Simulation summary

amorphous InGaZnO4 (a-InGaZnO4), O atom (bonded to 3 In and 1 Ga; 3.92 Å from the defect) at interstitial H (charge +1; as a hydroxyl; nearest metals Zn at 2.3 Å, Ga at 2.5 Å, Zn at 2.6 Å, Ga at 2.7 Å and Zn at 3.4 Å) | LAK on r2SCAN geometries (remark: such values missed their lab check; a learned potential made the glass) | quadrupole coupling C_Q of ¹⁷O: 3.29 MHz
α-cristobalite SiO2(101) slab bearing 4.9 single silanols (≡Si-OH) per square nanometer of surface, band of the Si-O stretch of OH bonded to Hf and Si (mixed with the motion of the slab's own bonds; one mode per cell) at the reacting site after the step O-H* + Hf(NEtMe)4 → O-Hf(NEtMe)3* + HNEtMe, 1.6 nm² cell | r2SCAN+rVV10 (remark: such values missed their lab check in r2SCAN+rVV10; the product may have lower forms) | harmonic wavenumber: 876 cm-1 | harmonic wavenumber with D in place of H: 874 cm-1